First-principles data

MACE-MPA-0 (machine-learned potential) predicts that rhombohedral CaY₂SnO₆ [R3] (+1.5% biaxial strain in the (10-10) plane) has a lowest ω_opt(Γ) (< 0 if imaginary) of 134.3 1/cm.
r2SCAN gives monoclinic Ba₂Ag₂S₂Se [C2/m] (-1.5% biaxial strain in the (001) plane) a lowest ω_opt(Γ) (< 0 if imaginary) of 53.57 1/cm.
PBEsol gives HfGe2 [Cmcm] (+1.5% biaxial strain in the (001) plane) a lowest ω_opt(Γ) (< 0 if imaginary) of 73.72 1/cm.
SG4 predicts that tetragonal Rb₂KTeH [P4/mmm] (+2% uniaxial strain along [100]) has a lowest ω_opt(Γ) (< 0 if imaginary) of 35.17 1/cm, a mean high-frequency relative permittivity of 4.035 and a directionally averaged long-wavelength refractive index of 2.009.
r2SCAN gives tetragonal Al₃As₂Sb [I4̄m2] (at 4 GPa) a lowest ω_opt(Γ) (< 0 if imaginary) of 70.50 1/cm, a mean κ_lat (T = 300 K) of 45.57 W/m-K, a lattice contribution to the thermal conductivity normal to the c axis at 300 K of 51.49 W/m-K and a direction-averaged lattice contribution to the thermal conductivity at 300 K with every element isotopically pure of 46.27 W/m-K.
r2SCAN predicts that trigonal MgYAu₂Hg₂ [P3̄m1] (on the lattice of MgYAu2Zn2) has a lowest ω_opt(Γ) (< 0 if imaginary) of 45.60 1/cm.
PBEsol predicts that MgAgAl4 [C2/m] (+0.8% biaxial strain in the (001) plane) has a lowest ω_opt(Γ) (< 0 if imaginary) of 81.09 1/cm.
r2SCAN+rVV10 gives SrPbCu2O2Se2 [P3m1] a lowest ω_opt(Γ) (< 0 if imaginary) of 38.59 1/cm.